Simulation summary

1. MgAs2(211) surface [I4_122], a half layer of As termination above MgAs, from the bulk band edges: r2SCAN E_vac − E_CBM 3.87 eV
2. 3R-MoSeS [R3m], Se vacancy, in the growth that favours it most: r²SCAN+rVV10 with HSE06 band edges defect formation energy at the valence band maximum (q = 0) 1.53 eV, defect formation energy at the valence band maximum (q = -1) 2.29 eV, defect formation energy at the valence band maximum (q = -2) 3.52 eV, defect formation energy at the valence band maximum (q = -3) 5.41 eV
3. CaGeO3 wollastonite(010) surface, Ge termination above CaO, from the bulk band edges: r2SCAN ionization energy 6.16 eV
4. scheelite-type RbIO4, H_i, assuming phase equilibrium with the bulk decomposition products: r²SCAN with HSE06 band edges defect formation energy at the valence band maximum (q = +1) -1.62 eV, defect formation energy at the valence band maximum (q = 0) 1.18 eV, defect formation energy at the valence band maximum (q = -1) 4.02 eV
5. LaSiAs3(100) surface [Pna2_1], 2 As termination above Si: r2SCAN electron work function 4.24 eV
6. PrErH2Cl4 [P-6m2], Pr vacancy, in equilibrium with the phases into which the crystal would decompose: r²SCAN+rVV10 with HSE06 band edges (remark: further charges may be stable) defect formation energy at the valence band maximum (q = +1) 3.06 eV, defect formation energy at the valence band maximum (q = 0) 6.02 eV, defect formation energy at the valence band maximum (q = -1) 7.46 eV, defect formation energy at the valence band maximum (q = -2) 12.80 eV, defect formation energy at the valence band maximum (q = -3) 16.70 eV
7. Sr2YAg5S6 [C2/m], V_Sr, in the growth limit that most favours this defect: r²SCAN with HSE06 band edges (remark: further charges may be stable) defect formation energy at the valence band maximum (q = +2) 2.24 eV, defect formation energy at the valence band maximum (q = +1) 1.98 eV, defect formation energy at the valence band maximum (q = 0) 1.96 eV, defect formation energy at the valence band maximum (q = -2) 2.59 eV
8. MnHfO3(10-17) surface [R-3], O termination above Mn, O and HfO, from the bulk band edges: r²SCAN+U ionization energy 5.86 eV
9. Rb2AgCl3(100) surface [Pnma], Rb termination above Cl, from the bulk band edges: HSE06 E_vac − E_CBM 1.83 eV
10. Th2O(PO4)2 [Cmce], N_O, 16g site at (0.17, 0.18, 0.42): r²SCAN with HSE06 band edges unpaired electron number in the q = +3 state 0.00, unpaired electron number in the q = +2 state 1, unpaired electron number in the q = +1 state 0.00, unpaired electron number in the q = 0 state 1, unpaired electron number in the q = -1 state 0.00
11. beta-Si3N4, O_N, Wyckoff position 2c at (1/3, 2/3, 0.25): r²SCAN with HSE06 band edges E(+/-) - E_VBM 3.99 eV, E_CBM - E(+/-) 1.78 eV
12. GdLaCuO4 [I4/mmm], random-alloy phase: r2SCAN mixing energy 7.9 meV atom⁻¹, Ω (regular solution model) 0.110 eV per shared site, net spin magnetic moment per atom 0.00 Bohr magnetons per atom, crystal density 7.40 g/cm3, volume expansion relative to Vegard's rule 0.2 %
13. titanite-type CaGe2O5 [C2/c], F on O's site, site 4e at 0 0.07 0.25, in the growth that favours it most: r²SCAN with HSE06 band edges formation energy with the Fermi level at midgap -0.06 eV
14. α-HfMo2O8, H_i: HSE06 E(+/0) - E_VBM 3.78 eV, E_CBM - E(+/0) 0.88 eV
15. Mg3ZnO4 [P-43m], (210) surface, ending in half a plane of Mg over half a plane of O, Mg (out of MgZn) and 2 O, from the bulk band edges: HSE06 E_vac − E_CBM 2.08 eV
16. Mg0.5Zn0.5Se [P6_3mc], random-alloy phase: r²SCAN+rVV10 average magnesium–selenium nearest-neighbour (NN) separation 2.55 angstrom, average zinc–selenium nearest-neighbour (NN) separation 2.46 angstrom
17. Mn6Ga2C(100) surface [P4/mmm], Mn2Ga2 termination above Mn4C: r2SCAN electron work function 4.22 eV
18. LaSc0.75Pd0.25O3 [Pnma], random-alloy phase: r2SCAN formation energy per atom -3.40 eV per atom
19. SrSn2I6 [C2/m]: r²SCAN+rVV10 Sn–I nearest-neighbor distance 3.17 angstrom, Sr–I nearest-neighbor distance 3.25 angstrom
20. NbVO4(110) surface [C2/m], O termination above O and V, from the bulk band edges: r²SCAN+U E_vac − E_CBM 3.81 eV
21. hexagonal Y2O2S [P-3m1], (01-11) surface, ending in O over Y, from the bulk band edges: r2SCAN E_vac − E_CBM 2.22 eV
22. double perovskite Sr2DyNbO6, Mg_Dy: r²SCAN with HSE06 band edges (remark: 4f levels left out) E(2+/+) - E_VBM 0.99 eV, E_CBM - E(2+/+) 3.88 eV, E(+/0) - E_VBM 1.00 eV, E_CBM - E(+/0) 3.88 eV, E(0/-) - E_VBM 1.08 eV, E_CBM - E(0/-) 3.79 eV
23. GaN, Cr migration by the interstitial mechanism, wurtzite, charge +3, unpaired electrons: 3: HSE06 (remark: this method missed its lab check) E_mig (within the (0 0 1) plane) 2.16 eV
24. beta-Ga2O3 [C2/m], nearest-neighbor Be_Ga–Zn_Ga pair: PBE0 (remark: the host may rearrange around Be_Ga–Zn_Ga(+1)) E(+/0) - E_VBM 0.93 eV